Simulation summary

Task: estimate the r2SCAN on r2SCAN+rVV10 geometries result for a C atom (in a molecule with no bond to the surface; bonded to 2 N) of intact adsorbed 1,3-dimethylimidazol-2-ylidene on low-cristobalite SiO2 (101) facet carrying trimethylsilyloxy groups at 2.4/nm² and OH at 2.4/nm² (surface coverage 0.61 nm⁻²) (remark: one of several forms of this termination).
Answer: net Bader charge of the carbon atom in the ground state 0.85 e, final-state Bader charge of C, including the core-hole charge -0.01 e and Bader electron gain ΔN of the adsorbate in response to core ionization (overestimates the transferred charge) 0.16

Q: What does HISS give for the H_i–O_i center in monoclinic hafnia (total spin moment of 1 μB in the +2 charge state and 0 μB in the +1 charge state, with a metastable structure in the +1 charge state) (remark: the pair isn't bound at some charges; one charge is only metastable; such values missed their lab check)?
A: The classical (Franck-Condon) emission energy for radiative electron capture at charge +2 is 3.52 eV.